1. TiIrP (space group F-43m): HSEsol computed band gap 1.8 eV
2. rhombohedral Be4CMgN2 (10-14) (space group R-3m, no. 166): DFT (r2SCAN) surface energy 1.3 J/m2
3. cubic InSnV6 (space group Pm-3, no. 200), double counting: fixed, bands: pbesol, kelvin: 600: PBEsol+DMFT at 600 K with a fixed double counting, paramagnetic paramagnet's gap by DMFT 0.0 eV, mass enhancement by DMFT 1.58, electronic heat capacity coefficient γ by DMFT, per formula unit 65.2 mJ/(mol K²), paramagnet's largest lasting local moment along one axis by DMFT 0.63 μB, largest instantaneous local moment along one axis by DMFT 2.04 μB
4. orthorhombic Ba3Cu2O5 (space group P222_1, no. 17): DFT (r2SCAN) largest atomic moment 0.58 μB, magnetisation 0.00 T, lead of parallel spins over the best other order -2 meV per magnetic atom
5. monoclinic AgCMo6 (space group Cm, no. 8): DFT (r2SCAN) energy above competing phases 67 meV/atom
6. rhombohedral AuRhS2 (space group R-3m, no. 166): DFT (r2SCAN) magnetic moment 0.0 μB/atom
7. triclinic LaN4ScSr3 (space group P-1, no. 2): DFT (r2SCAN) computed least direct gap 1.60 eV
8. BaBi2SnS6 (space group C2/c): DFT (r2SCAN) formation energy -0.9 eV/atom